Relaxed structures from a DFT study of SiF2CH3 adsorbed on Si/Ti-terminated C54-TiSi2(131) (axes a < b < c)

They can include metastable forms and reference structures, such as a clean host or a free molecule. Learned potentials proposed many of the starting structures, and made any amorphous part.

A slab (CF2H3Si49Ti24), relaxed in rev-vdW-DF2 with the first 36 atoms held:
79
Lattice="11.2998 0 0 -0.3276 9.7828 0 0 0 25" pbc="T T F"
Ti 2.534 0.134 6.02
Si -0.004 1.211 6
Si 8.731 2.317 6.04
Ti 6.192 3.394 6.02
Si 3.653 4.472 6
Si 1.088 5.578 6.04
Ti 9.849 6.655 6.02
Si 7.311 7.733 6
Si 4.746 8.839 6.04
Si 6.667 0.95 6.575
Si 4.103 2.057 6.615
Ti 1.564 3.134 6.596
Si 10.325 4.211 6.575
Si 7.76 5.317 6.615
Ti 5.221 6.395 6.596
Si 2.682 7.472 6.575
Si 0.117 8.578 6.615
Ti 8.879 9.656 6.596
Si 4.083 0.167 8.302
Si 1.518 1.274 8.342
Ti 10.279 2.351 8.322
Si 7.74 3.428 8.302
Si 5.175 4.535 8.342
Ti 2.636 5.612 8.322
Si 0.098 6.689 8.302
Si 8.832 7.796 8.342
Ti 6.294 8.873 8.322
Si 8.189 1.013 8.918
Ti 5.651 2.09 8.898
Si 3.112 3.168 8.878
Si 0.547 4.274 8.918
Ti 9.308 5.351 8.898
Si 6.769 6.428 8.878
Si 4.204 7.535 8.918
Ti 1.666 8.612 8.898
Si 10.427 9.69 8.878
Si 0.53 2.374 10.611
Si 9.292 3.482 10.624
Si 4.149 5.654 10.606
Si 7.823 8.916 10.616
Si 5.593 0.271 10.707
Ti 3.048 1.334 10.694
Ti 6.697 4.596 10.691
Si 1.599 6.79 10.693
Ti 10.359 7.854 10.672
Ti 9.742 1.024 11.196
Si 7.232 2.158 11.201
Ti 2.079 4.302 11.208
Si 10.879 5.415 11.195
Ti 5.744 7.556 11.223
Si 3.239 8.67 11.175
Si 4.604 3.274 11.298
Si 8.277 6.519 11.29
Si 0.629 9.77 11.28
Si 8.384 4.483 12.762
Ti 7.144 0.305 12.896
Ti 10.807 3.51 12.854
Ti 3.119 6.81 12.889
Si 0.652 7.781 12.944
Si 4.694 1.334 12.961
Si 1.989 2.468 12.985
Si 5.517 5.703 12.954
Si 9.311 8.989 13.002
Si 7.272 7.654 13.404
Ti 2.223 9.781 13.445
Si -0.023 1.033 13.494
Si 8.835 2.038 13.542
Si 3.544 4.331 13.535
Si 1.086 5.349 13.521
Si 4.726 8.668 13.498
Ti 6.279 3.345 13.56
Ti 9.799 6.46 13.577
Si 7.287 5.646 14.878
F 6.953 3.95 15.438
F 8.973 5.76 15.433
H 5.387 6.396 16.29
C 6.48 6.384 16.41
H 6.821 7.417 16.565
H 6.735 5.78 17.294

A slab (CF2H3Si49Ti24), relaxed in rev-vdW-DF2 with the first 36 atoms held:
79
Lattice="11.2998 0 0 -0.3276 9.7828 0 0 0 25" pbc="T T F"
Ti 2.534 0.134 6.02
Si -0.004 1.211 6
Si 8.731 2.317 6.04
Ti 6.192 3.394 6.02
Si 3.653 4.472 6
Si 1.088 5.578 6.04
Ti 9.849 6.655 6.02
Si 7.311 7.733 6
Si 4.746 8.839 6.04
Si 6.667 0.95 6.575
Si 4.103 2.057 6.615
Ti 1.564 3.134 6.596
Si 10.325 4.211 6.575
Si 7.76 5.317 6.615
Ti 5.221 6.395 6.596
Si 2.682 7.472 6.575
Si 0.117 8.578 6.615
Ti 8.879 9.656 6.596
Si 4.083 0.167 8.302
Si 1.518 1.274 8.342
Ti 10.279 2.351 8.322
Si 7.74 3.428 8.302
Si 5.175 4.535 8.342
Ti 2.636 5.612 8.322
Si 0.098 6.689 8.302
Si 8.832 7.796 8.342
Ti 6.294 8.873 8.322
Si 8.189 1.013 8.918
Ti 5.651 2.09 8.898
Si 3.112 3.168 8.878
Si 0.547 4.274 8.918
Ti 9.308 5.351 8.898
Si 6.769 6.428 8.878
Si 4.204 7.535 8.918
Ti 1.666 8.612 8.898
Si 10.427 9.69 8.878
Si 0.53 2.374 10.609
Si 9.288 3.486 10.627
Si 4.154 5.655 10.607
Si 7.826 8.915 10.615
Si 5.594 0.27 10.704
Ti 3.048 1.333 10.69
Ti 6.701 4.592 10.686
Si 1.601 6.789 10.693
Ti 10.358 7.854 10.674
Ti 9.741 1.028 11.2
Si 7.232 2.155 11.202
Ti 2.079 4.302 11.203
Si 10.876 5.413 11.19
Ti 5.745 7.56 11.225
Si 3.24 8.671 11.176
Si 4.606 3.272 11.291
Si 8.273 6.516 11.298
Si 0.629 9.772 11.28
Ti 10.813 3.509 12.849
Si 8.391 4.48 12.797
Ti 7.144 0.304 12.9
Si 5.539 5.711 12.939
Ti 3.126 6.814 12.892
Si 0.659 7.786 12.938
Si 4.691 1.331 12.952
Si 1.993 2.467 12.98
Si 9.314 8.992 13.001
Ti 2.553 0 13.449
Si 7.285 7.644 13.42
Si -0.02 1.038 13.494
Si 8.828 2.05 13.543
Si 3.548 4.333 13.518
Si 1.089 5.355 13.51
Ti 9.807 6.469 13.544
Si 4.725 8.675 13.501
Ti 6.265 3.343 13.559
Si 7.354 5.64 14.892
F 6.829 3.977 15.43
H 10.009 5.519 15.478
C 9.002 5.753 15.904
F 6.374 6.302 16.026
H 9.04 6.708 16.447
H 8.902 4.943 16.645

A slab (CF2H3Si49Ti24), relaxed in rev-vdW-DF2 with the first 36 atoms held:
79
Lattice="11.2998 0 0 -0.3276 9.7828 0 0 0 25" pbc="T T F"
Ti 2.534 0.134 6.02
Si -0.004 1.211 6
Si 8.731 2.317 6.04
Ti 6.192 3.394 6.02
Si 3.653 4.472 6
Si 1.088 5.578 6.04
Ti 9.849 6.655 6.02
Si 7.311 7.733 6
Si 4.746 8.839 6.04
Si 6.667 0.95 6.575
Si 4.103 2.057 6.615
Ti 1.564 3.134 6.596
Si 10.325 4.211 6.575
Si 7.76 5.317 6.615
Ti 5.221 6.395 6.596
Si 2.682 7.472 6.575
Si 0.117 8.578 6.615
Ti 8.879 9.656 6.596
Si 4.083 0.167 8.302
Si 1.518 1.274 8.342
Ti 10.279 2.351 8.322
Si 7.74 3.428 8.302
Si 5.175 4.535 8.342
Ti 2.636 5.612 8.322
Si 0.098 6.689 8.302
Si 8.832 7.796 8.342
Ti 6.294 8.873 8.322
Si 8.189 1.013 8.918
Ti 5.651 2.09 8.898
Si 3.112 3.168 8.878
Si 0.547 4.274 8.918
Ti 9.308 5.351 8.898
Si 6.769 6.428 8.878
Si 4.204 7.535 8.918
Ti 1.666 8.612 8.898
Si 10.427 9.69 8.878
Si 0.516 2.397 10.616
Si 4.173 5.641 10.613
Si 7.825 8.909 10.619
Si 5.604 0.256 10.676
Ti 3.053 1.32 10.655
Si 9.262 3.518 10.685
Ti 6.703 4.59 10.68
Si 1.604 6.784 10.684
Ti 10.354 7.854 10.682
Ti 9.73 1.04 11.194
Si 7.236 2.143 11.184
Si 10.876 5.41 11.184
Ti 5.739 7.559 11.22
Si 3.237 8.677 11.177
Si 0.954 0.007 11.261
Si 4.633 3.233 11.287
Ti 2.086 4.305 11.28
Si 8.259 6.523 11.283
Ti 7.134 0.276 12.883
Si 4.667 1.295 12.905
Si 1.981 2.401 12.919
Ti 10.803 3.537 12.903
Si 8.341 4.535 12.902
Ti 3.143 6.842 12.867
Si 0.671 7.846 12.934
Si 5.643 5.723 12.996
Si 9.281 9.001 12.961
Ti 9.844 6.538 13.45
Ti 2.563 0.002 13.456
Si 11.242 1.04 13.487
Si 8.765 2.088 13.507
Ti 6.242 3.242 13.515
Si 3.615 4.378 13.473
Si 1.003 5.463 13.496
Si 7.275 7.57 13.499
Si 4.771 8.631 13.531
F 5.693 3.263 15.582
Si 4.083 3.843 15.673
F 3.337 2.561 16.304
H 4.785 6.015 16.587
C 4.19 5.17 16.963
H 3.181 5.541 17.197
H 4.65 4.783 17.885

A slab (CF2H3Si49Ti24), relaxed in rev-vdW-DF2 with the first 36 atoms held:
79
Lattice="11.2998 0 0 -0.3276 9.7828 0 0 0 25" pbc="T T F"
Ti 2.534 0.134 6.02
Si -0.004 1.211 6
Si 8.731 2.317 6.04
Ti 6.192 3.394 6.02
Si 3.653 4.472 6
Si 1.088 5.578 6.04
Ti 9.849 6.655 6.02
Si 7.311 7.733 6
Si 4.746 8.839 6.04
Si 6.667 0.95 6.575
Si 4.103 2.057 6.615
Ti 1.564 3.134 6.596
Si 10.325 4.211 6.575
Si 7.76 5.317 6.615
Ti 5.221 6.395 6.596
Si 2.682 7.472 6.575
Si 0.117 8.578 6.615
Ti 8.879 9.656 6.596
Si 4.083 0.167 8.302
Si 1.518 1.274 8.342
Ti 10.279 2.351 8.322
Si 7.74 3.428 8.302
Si 5.175 4.535 8.342
Ti 2.636 5.612 8.322
Si 0.098 6.689 8.302
Si 8.832 7.796 8.342
Ti 6.294 8.873 8.322
Si 8.189 1.013 8.918
Ti 5.651 2.09 8.898
Si 3.112 3.168 8.878
Si 0.547 4.274 8.918
Ti 9.308 5.351 8.898
Si 6.769 6.428 8.878
Si 4.204 7.535 8.918
Ti 1.666 8.612 8.898
Si 10.427 9.69 8.878
Si 0.51 2.387 10.619
Si 4.173 5.658 10.615
Si 7.831 8.902 10.613
Si 5.589 0.262 10.684
Ti 3.039 1.332 10.682
Si 9.262 3.516 10.675
Ti 6.71 4.581 10.655
Si 1.619 6.779 10.685
Ti 10.361 7.851 10.68
Ti 9.724 1.037 11.22
Si 7.222 2.155 11.177
Ti 2.088 4.301 11.194
Si 10.893 5.404 11.183
Si 3.234 8.671 11.184
Si 0.944 0.001 11.283
Si 4.612 3.268 11.261
Si 8.29 6.494 11.287
Ti 5.744 7.565 11.279
Ti 7.128 0.32 12.867
Si 4.656 1.324 12.934
Ti 10.792 3.537 12.883
Si 8.325 4.556 12.905
Si 5.638 5.661 12.917
Ti 3.161 6.797 12.903
Si 0.698 7.796 12.902
Si 1.966 2.479 12.961
Si 9.3 8.984 12.997
Ti 2.53 0.016 13.449
Si 11.26 1.048 13.499
Si 8.756 2.11 13.532
Ti 6.22 3.263 13.456
Si 3.6 4.301 13.487
Si 1.123 5.349 13.506
Ti 9.9 6.503 13.515
Si 7.272 7.638 13.472
Si 4.661 8.724 13.496
F 9.348 6.52 15.581
Si 7.735 7.094 15.671
F 6.992 5.805 16.293
H 8.423 9.265 16.596
C 7.833 8.415 16.968
H 6.822 8.778 17.203
H 8.295 8.026 17.888

A slab (CF2H3Si49Ti24), relaxed in rev-vdW-DF2 with the first 36 atoms held:
79
Lattice="11.2998 0 0 -0.3276 9.7828 0 0 0 25" pbc="T T F"
Ti 2.534 0.134 6.02
Si -0.004 1.211 6
Si 8.731 2.317 6.04
Ti 6.192 3.394 6.02
Si 3.653 4.472 6
Si 1.088 5.578 6.04
Ti 9.849 6.655 6.02
Si 7.311 7.733 6
Si 4.746 8.839 6.04
Si 6.667 0.95 6.575
Si 4.103 2.057 6.615
Ti 1.564 3.134 6.596
Si 10.325 4.211 6.575
Si 7.76 5.317 6.615
Ti 5.221 6.395 6.596
Si 2.682 7.472 6.575
Si 0.117 8.578 6.615
Ti 8.879 9.656 6.596
Si 4.083 0.167 8.302
Si 1.518 1.274 8.342
Ti 10.279 2.351 8.322
Si 7.74 3.428 8.302
Si 5.175 4.535 8.342
Ti 2.636 5.612 8.322
Si 0.098 6.689 8.302
Si 8.832 7.796 8.342
Ti 6.294 8.873 8.322
Si 8.189 1.013 8.918
Ti 5.651 2.09 8.898
Si 3.112 3.168 8.878
Si 0.547 4.274 8.918
Ti 9.308 5.351 8.898
Si 6.769 6.428 8.878
Si 4.204 7.535 8.918
Ti 1.666 8.612 8.898
Si 10.427 9.69 8.878
Si 0.514 2.384 10.649
Si 4.177 5.655 10.621
Si 7.829 8.914 10.625
Si 5.599 0.259 10.686
Ti 3.049 1.33 10.677
Si 9.267 3.515 10.684
Ti 6.697 4.595 10.659
Si 1.619 6.771 10.677
Ti 10.363 7.844 10.677
Ti 9.725 1.028 11.244
Si 7.223 2.151 11.186
Ti 2.11 4.296 11.169
Si 10.883 5.399 11.201
Ti 5.744 7.563 11.193
Si 3.243 8.668 11.178
Si 4.613 3.264 11.278
Si 8.266 6.53 11.266
Si 0.628 9.769 11.281
Si 8.278 4.575 12.817
Ti 7.134 0.279 12.894
Si 4.674 1.29 12.902
Ti 3.15 6.8 12.883
Si 0.691 7.771 12.902
Si 1.988 2.495 12.973
Ti 10.752 3.56 12.963
Si 5.647 5.74 12.976
Si 9.279 8.946 12.982
Si 0.025 1.008 13.44
Ti 2.218 9.78 13.441
Si 8.682 2.158 13.492
Ti 6.201 3.275 13.464
Si 3.637 4.31 13.485
Si 1.194 5.301 13.476
Ti 9.873 6.478 13.542
Si 7.221 7.587 13.489
Si 4.755 8.63 13.518
Si 10.036 4.198 15.383
F 9.885 5.986 15.52
F 8.531 3.924 15.989
H 0.871 4.24 16.655
C 11.155 3.869 16.849
H -0.087 2.784 17.024
H 10.751 4.353 17.751
